Q: What does r²SCAN shifted to the HSE06 gap give for Ba2Sr5B4S13 in C2/c?
A: The RI at 589 nm (22° from the c axis) is 2.20, the refractive index at 589 nm in a direction 22° from the a axis is 2.20 and the refractive index for 589 nm light polarised parallel to the b-axis is 2.26.

Task: estimate the r²SCAN+rVV10 shifted to the HSE06 gap result for SrAgBiSe3 in #11.
Answer: refractive index at 589 nm in a direction 39° from the a axis 3.42, RI at 589 nm (26° from the c axis) 3.56 and refractive index for 589 nm light polarised parallel to the b-axis 3.60

Q: What does r²SCAN+U shifted to the HSE06 gap give for CeCo(PO4)2 in #12?
A: The RI at 589 nm (6° from the c axis) is 1.74, the index of refraction at 25° to the b-axis for a wavelength of 589 nm is 2.30 and the refractive index at 589 nm in a direction 26° from the a axis is 2.35.

Q: What does r²SCAN+rVV10 shifted to the HSE06 gap give for dibromodichlorosilane in #15?
A: The refractive index at 589 nm in a direction 20° from the a axis is 1.72, the refractive index for 589 nm light polarised parallel to the b-axis is 1.75 and the RI at 589 nm (47° from the c axis) is 1.79.

Q: What does r²SCAN shifted to the HSE06 gap give for NaTm(SeO4)2 in P-1?
A: The index of refraction at 14° to the b-axis for a wavelength of 589 nm is 1.73, the RI at 589 nm (42° from the c axis) is 1.75 and the refractive index at 589 nm in a direction 28° from the a axis is 1.79.

Task: estimate the r²SCAN shifted to the HSE06 gap + SOC result for BaBiSe2F in P4/nmm.
Answer: ordinary refractive index at 589 nm 2.92 and refractive index at 589 nm for light polarized along c 2.84

Q: What does r²SCAN+U shifted to the HSE06 gap give for Cs2NaMnF6 in #139?
A: The ordinary refractive index at 589 nm is 1.56 and the refractive index at 589 nm for light polarized along c is 1.51.

Q: What does r²SCAN shifted to the HSE06 gap + SOC give for bismuth selenide in #11?
A: The refractive index for 589 nm light polarised parallel to the b-axis is 4.18, the index of refraction for 589 nm light polarized perpendicular to the bc-plane is 4.30 and the refractive index at 589 nm for light polarized along c is 4.75.

Task: estimate the r²SCAN+rVV10 shifted to the HSE06 gap result for Cs3Hg2Br5Cl2 in #139.
Answer: ordinary refractive index at 589 nm 2.19 and refractive index at 589 nm for light polarized along c 2.32

Q: What does r²SCAN shifted to the HSE06 gap give for Ba2Cu2Te4O11Br2 in #2?
A: The refractive index at 589 nm normal to the ab plane is 1.94, the refractive index at 589 nm in a direction 36° from the a axis is 2.10 and the index of refraction at 54° to the b-axis for a wavelength of 589 nm is 2.16.

Task: estimate the r²SCAN+U+rVV10 shifted to the HSE06 gap result for RbMoH2Cl8 in #2.
Answer: refractive index at 589 nm in a direction 39° from the a axis 2.17, RI at 589 nm (28° from the c axis) 2.29 and index of refraction at 23° to the b-axis for a wavelength of 589 nm 2.47

Q: What does r²SCAN shifted to the HSE06 gap give for Ba5H(BO3)3 in #20?
A: The n (E ∥ a, λ = 589 nm) is 1.78, the refractive index for 589 nm light polarised parallel to the b-axis is 1.78 and the refractive index at 589 nm for light polarized along c is 1.77.